Computed values

## reaction Sc(N(CH3)2)3* → Sc(N(CH3)2)2* + N(CH3)2* on Al/Sc-terminated Al3Sc(111) precovered with 6.9 CH3 per nm², 2.03 nm² cell
rev-vdW-DF2 results
remark: getting through the layer probably has a higher barrier
breaking Sc-N bond distance at the TS: 3.08 Å
imaginary frequency of the transition state (magnitude, rigid slab): 63 cm^-1
q$_{Bader}$(ads) at the TS: -0.28 e
ΔZPE‡ (forward): 0.04 eV